MACE-MPA-0 (machine-learned potential) run on MgYPdAg in F-43m, (110) surface, 21.6 Å film finished: surface energy = 0.80 J/m²
DFT (PBEsol) run on Ir2PtGe4 in C2/m, monoclinic, (001)-oriented surface, 11.3 Å film finished: surface energy = 1.49 J/m²